Calculated properties

| Crystal | Space group | System | Method | Remark | Quadrupole coupling eQVzz/h of ⁶⁹Ga [MHz] | Net spin on the atom (in its Voronoi cell) [electrons] |
|---|---|---|---|---|---|---|
| wurtzite GaN | P63mc, #186 | point defect F_i, charge 0, spin 1/2, about Cs symmetry, nucleus: Ga with 4 N at 1.96 to 1.97 Å, 2.63 Å from the atom with the most spin | PBEsol on HSE06 geometries | this charge is never the stable one | 3.74 | 0.001 |